Computed values

Within scalar-relativistic LDA, an isolated pair of neutral Si and Au atoms (lowest electronic state found, head-on collision, by centre-of-mass energy) (remark: not checked against measurements) is found to have a classical turning point at 1 eV of 1.668 Å, a classical turning point at 3 eV of 1.609 Å, a classical turning point at 10 eV of 1.475 Å, a classical turning point at 30 eV of 1.287 Å, a classical turning point at 100 eV of 1.044 Å and a classical turning point at 300 eV of 0.814 Å. Within scalar-relativistic CCSD(T), a free pair of neutral gallium and lead atoms (lowest-lying state found, central collision (b = 0), energy in the centre-of-mass frame) (remark: not checked against measurements; lacks spin-orbit coupling, which matters here) is found to have a classical turning point at 1 eV of 2.022 Å, a classical turning point at 3 eV of 1.893 Å, a classical turning point at 10 eV of 1.671 Å, a classical turning point at 30 eV of 1.432 Å and a classical turning point at 100 eV of 1.164 Å. Within scalar-relativistic Hartree-Fock, a free pair of neutral nitrogen and neon atoms (lowest-lying state found, central collision (b = 0), energy in the centre-of-mass frame) (remark: not checked against measurements) is found to have a classical turning point at 1 eV of 1.915 Å, a classical turning point at 3 eV of 1.620 Å, a classical turning point at 10 eV of 1.167 Å, a classical turning point at 30 eV of 0.850 Å, a classical turning point at 100 eV of 0.614 Å and a classical turning point at 300 eV of 0.4366 Å. Within scalar-relativistic CCSD(T), a free pair of neutral hydrogen and hafnium atoms (lowest-lying state found, central collision (b = 0), energy in the centre-of-mass frame) (remark: not checked against measurements) is found to have a classical turning point at 300 eV of 0.3643 Å, a classical turning point at 1000 eV of 0.2209 Å and a classical turning point at 3000 eV of 0.1273 Å. a free pair of neutral calcium and arsenic atoms (lowest-lying state found, central collision (b = 0), energy in the centre-of-mass frame) was studied in scalar-relativistic ωB97M-V (remark: not checked against measurements), where its classical turning point at 1000 eV equals 0.530 Å and its classical turning point at 3000 eV equals 0.3621 Å. Within scalar-relativistic r²SCAN, a free pair of neutral cobalt and ruthenium atoms (lowest-lying state found, central collision (b = 0), energy in the centre-of-mass frame) (remark: not checked against measurements; r2SCAN's free Co atom has a configuration that isn't the lowest in CCSD(T)) is found to have a classical turning point at 1 eV of 1.637 Å, a classical turning point at 3 eV of 1.563 Å, a classical turning point at 10 eV of 1.413 Å, a classical turning point at 30 eV of 1.231 Å, a classical turning point at 100 eV of 1.009 Å and a classical turning point at 300 eV of 0.802 Å. a free pair of neutral aluminum and antimony atoms (lowest-lying state found, central collision (b = 0), energy in the centre-of-mass frame) was studied in scalar-relativistic Hartree-Fock (remark: not checked against measurements; the basis may hold a barely bound electron too tightly), where its classical turning point at 3000 eV equals 0.3652 Å. Within scalar-relativistic r²SCAN, an isolated pair of neutral Ni and Tc atoms (lowest electronic state found, head-on collision, by centre-of-mass energy) (remark: not checked against measurements; r2SCAN's free Tc atom has a configuration that isn't the lowest in CCSD(T)) is found to have a classical turning point at 1 eV of 1.663 Å, a classical turning point at 3 eV of 1.591 Å, a classical turning point at 10 eV of 1.440 Å, a classical turning point at 30 eV of 1.248 Å, a classical turning point at 100 eV of 1.016 Å and a classical turning point at 300 eV of 0.805 Å.